Calculated properties

* interstitial Cl in amorphous In-Ga-Zn oxide (In:Ga:Zn = 4:1:1), charge -1, as a chloride ion, with Cl bonded to In at 2.60 Å, In at 2.77 Å, In at 2.85 Å, In at 2.87 Å: r2SCAN (remark: a learned potential made the glass) highest harmonic wavenumber of the defect's atoms, with the host held 258 cm-1, Bader charge of that Cl -0.71 e